compound  space group  theory  enthalpy of formation [eV atom⁻¹]  observed
Mn₃TiN₄  Pm3̄m, No. 221  DFT-r2SCAN  -0.93  -
RbGaGe4Se10  I-4  r2SCAN+rVV10  -0.47  -
Fe₆GeSb₃  Cmcm, No. 63  DFT-r2SCAN  0.13  -
PdZrTe₂  P3m1, No. 156  DFT-r2SCAN  -0.77  -
CaYPt₄Si₄  P4mm, No. 99  DFT-r2SCAN  -1.09  -
Tl₂HfCl₆ (thallium hexachlorohafnate)  Fm3̄m, No. 225  r2SCAN+rVV10  -1.84  -
Cs₅Cd₄As₂Te₂I₃  P4/mmm, No. 123  DFT-r2SCAN  -1.08  -
CdBe₇Ge₇SiN₁₆  P1, No. 1  r2SCANh  -0.72  -
BaTb₂O₄  C2/m, No. 12  DFT-r2SCAN  -3.56  -
Ta2O5  I41/amd  DFT-r2SCAN  -3.09  Ta2O5 (phase not stated): formation enthalpy -489 kcal/mol (298 K)
SD-Li₂PO₂N  -  DFT-r2SCAN  -2.05  -
orthorhombic Ruddlesden–Popper La-4310  Cmce, No. 64  DFT-r2SCAN  -2.69  -